Crystal, Space group, System, Method, Result
Nb4W3, -, "thin (0001)-oriented layer, ~13 Å slab cut parallel to the {111} planes of the cubic parent structure", PBEsol, lattice constant a 4.541 Å; mean distance to the nearest neighbour 2.667 Å; height between the outermost atoms 11.38 Å
ordered GaP0.6As0.4, Imm2, -, HSE06, lattice constant a 3.927 Å; lattice constant b 19.63 Å; lattice constant c 5.545 Å; density 4.595 g/cm³; mean distance to the nearest neighbour 2.382 Å; shortest distance between two atoms 2.365 Å
Mn5Si3-type Y5Si3, -, "Ni-on-Si substitution (Ni_Si), 1 in every 12 substituted", r2SCAN, lattice constant a 8.428 Å; lattice constant c 6.409 Å; mean distance from the doped site to its 11 nearest neighbours 3.177 Å; change in volume per atom -0.254 %
Mg3PtPd2Zn3, P-62m, -, r2SCAN, lattice constant a 7.502 Å; lattice constant c 2.872 Å